{"compound": "CaMnBr4", "space_group": "C2/m", "method": "hybrid DFT (HSE06)", "calculated min. direct gap [eV]": 4.66}